Task: estimate the ωB97M-V//PBE0-D3(BJ) in PySCF result for the gas-phase reaction SiH2I2 + HF → SiHFI2 + H2.
Answer: ΔH_298K for the reaction -118.9 kJ mol⁻¹

Q: What does rev-vdW-DF2 give for a single N adatom on bare tetragonal W2N(001), of the β-Mo2N type (remark: not checked against measurements; the adatom is metastable, as it's lower once it enters or rearranges the surface; the surface is metastable, as it has a lower form)?
A: The E_ads (vs. isolated atom, negative = bound) is -6.087 eV.